Crystal	Symmetry	Case	Method	Computed band gap [eV]	observed
Se	P3121	+1% uniaxial strain along [0001]	r²SCAN+D3(BJ)	0.53	unstrained Se (P3121): band gap = 1.86 eV
SnSi7	P21/m, #11	+1.6% uniaxial strain along [001]	GFN1-xTB (tight binding)	0.00	-
GaAlN2	P3m1, #156	-	GW (G0W0@PBE)	4.14	-
HfSiO4	C2, #5	on the lattice of GeSiO4	PBE0	6.99	unstrained HfSiO4 (amorphous): band gap = 6.0 eV